Calculated properties

At the DFT-PBEsol level, a neutral fluorine monovacancy (site 5 of 6) in a sheet of MnAs2F12 (45 atoms per supercell) (remark: doubtful) shows an ionization potential (IP) of 7.33 eV. At the DFT-r2SCAN level, the (100) surface of MgGaNO (Pca21) (11.2 Å film) shows an ionization potential (IP) of 5.15 eV. According to DFT-PBEsol, the (100) surface of Na2UO4 (Pbam) (8.5 Å film) has an ionization potential (IP) of 5.69 eV. At the DFT-PBEsol level, the (100) facet of scandium zirconium tantalum oxide (ScZrTaO6) (#102) (4.8 Å slab) shows an ionization potential (IP) of 7.73 eV. At the HISS level, the (11-20) surface of Sn4GeTe5 (R-3m) (6.6 Å film) (remark: doubtful: the cells may differ in a second way, such as a distortion that only some of them made, so their differences needn't come from the stated change) shows an ionization potential (IP) of 4.74 eV. According to DFT (LDA), a 2D slab of indium zirconium iodide (In2ZrI6) (#148) (thickness of 2 layers) has an ionization potential (IP) of 5.63 eV. At the DFT-HSE06 level, the (100) facet of SrZnOTe (#36) (10.6 Å slab) shows an ionization potential (IP) of 5.28 eV. According to GAM, the (100) surface of TlCuBiCl6 (C2) (10.4 Å film) has an ionization potential (IP) of 6.60 eV. According to DFT-PBEsol, the (100) facet of yttrium scandium nitride (YSc2N3) (#129) (8.2 Å slab) has an ionization potential (IP) of 2.98 eV. According to DFT-r2SCAN, a sheet of WMoVSe6 has an ionization potential (IP) of 5.53 eV. At the DFT-r2SCAN level, a 2D slab of plutonium chloride (PuCl3) shows an ionization potential (IP) of 5.95 eV. According to DFT-PBEsol, the (010) facet of lead cadmium tin selenide (Pb2Cd2SnSe5) (#166) (8.4 Å slab) has an ionization potential (IP) of 4.59 eV. According to DFT-HSE06, the (11-20) facet of AlB3P2As2 (#156) (8.4 Å slab) has an ionization potential (IP) of 5.29 eV. At the GAM level, the (110) facet of cesium scandium silver fluoride (Cs2ScAgF6) (#225) (12.6 Å slab) shows an ionization potential (IP) of 6.41 eV. At the PBEsol+U level, the (100) facet of silver zinc vanadium oxide (AgZnVO4) (#82) (5.1 Å slab) shows an ionization potential (IP) of 6.63 eV. At the r²SCAN+SOC level, the (001) surface of TiSe2 (Fd-3m) (5.0 Å film) shows an ionization potential (IP) of 5.80 eV. At the WC level, the (010) facet of barium strontium tungsten oxide (Ba2SrWO6) (#12) (12.0 Å slab) shows an ionization potential (IP) of 4.64 eV. At the r²SCAN+rVV10 level, a 2D slab of ordered PtS0.5Se1.5 (#6) (thickness of 2 layers) (remark: doubtful) shows an ionization potential (IP) of 5.68 eV. At the DFT-r2SCAN level, the (100) surface of MgZnO2 (Pna21) (5.7 Å film) shows an ionization potential (IP) of 5.85 eV. At the r²SCAN+rVV10 level, the (11-20) facet of cadmium mercury oxide (Cd2HgO3) (#166) (3.4 Å slab) shows an ionization potential (IP) of 5.64 eV. According to DFT-HSE06, the (100) facet of KIO2F2 (#29) (12.4 Å slab) has an ionization potential (IP) of 7.09 eV. According to WC, the (101) facet of barium lutetium oxide (Ba3Lu2O6) (#139) (4.2 Å slab) has an ionization potential (IP) of 3.73 eV. At the DFT (LDA) level, a sheet of Bi4Sb2SeTe8 (Cm) (1 layer) (remark: doubtful) shows an ionization potential (IP) of 5.31 eV. According to HISS, the (100) facet of strontium cobalt technetium oxide (Sr2CoTcO6) (#87) (10.9 Å slab) (remark: not the ground state; doubtful: this k-mesh is coarse for a metal) has an ionization potential (IP) of 6.50 eV. At the DFT-PBEsol level, the (10-10) surface of Cs2LiCrBr6 (P-3m1) (19.3 Å film) shows an ionization potential (IP) of 5.12 eV. At the DFT-r2SCAN level, the (11-20) facet of ordered InP0.5As0.25Sb0.25 (#156) (6.4 Å slab) shows an ionization potential (IP) of 5.33 eV. According to DFT (LDA), a neutral selenium monovacancy (site 2 of 3) in a sheet of ordered W0.5Mo0.5S0.5Se1.5 (36 atoms per supercell) (remark: doubtful) has an ionization potential (IP) of 5.78 eV. According to DFT (LDA), the (110) facet of calcium titanium tungsten oxide (CaTi2WO8) (#12) (14.1 Å slab) has an ionization potential (IP) of 8.03 eV. According to HSEsol, the (010) surface of Mg6SSe5 (C2/m) (5.7 Å film) has an ionization potential (IP) of 5.10 eV. At the DFT-PBEsol level, the (010) facet of potassium thallium copper chloride (KTlCu2Cl4) (#23) (11.0 Å slab) shows an ionization potential (IP) of 5.81 eV. At the HISS level, a neutral chlorine monovacancy in a sheet of ZrBrCl (36 atoms per supercell) shows an ionization potential (IP) of 4.50 eV. At the HISS level, the (010) facet of Ga2SSeTe (#8) (7.8 Å slab) shows an ionization potential (IP) of 6.52 eV.